Simulation summary

Q: What does WC give for Ti2MoRuN4 (space group P-6m2)?
A: The electronic DOS in a window of about ±0.2 eV centered on the Fermi energy is 0.541 states/eV per atom.

Q: What does r²SCAN give for Ni2Pd (space group P2/m)?
A: The electronic DOS in a window of about ±0.2 eV centered on the Fermi energy is 0.993 states/eV per atom, the spin polarization near the Fermi level is -72.76 % and the largest single-site spin moment (m_max) is 0.920 μ_B.

Task: estimate the PBEsol result for CoHoC (space group P4_2/mmc) (at 2.5 GPa).
Answer: electronic DOS in a window of about ±0.2 eV centered on the Fermi energy 3.185 states/eV per atom, spin polarization near the Fermi level -85.86 % and largest single-site spin moment (m_max) 3.688 μ_B

Q: What does HISS give for calcium iridate (space group P6_322) (biaxially strained by +1% in the (0001) plane)?
A: The electronic DOS in a window of about ±0.2 eV centered on the Fermi energy is 0.377 states/eV per atom, the strain energy Es is 1.790 meV/atom and the average in-plane stress (tensile positive) is 2.088 GPa.